## gas-phase reaction TiMe4 + NH3 → TiMe3(NH2) + CH4
transition-state theory on r²SCAN-D4//PBE0-D3(BJ) results
remark: not checked against measurements; the barrier from the reactants' complex may be much higher
log10(k_obs/s⁻¹) under pseudo-first-order conditions, 100 Pa co-reactant, 200 °C: -2.4
log10(k_obs/s⁻¹) under pseudo-first-order conditions, 100 Pa co-reactant, 300 °C: -1.4
log10(k_obs/s⁻¹) under pseudo-first-order conditions, 100 Pa co-reactant, 400 °C: -0.7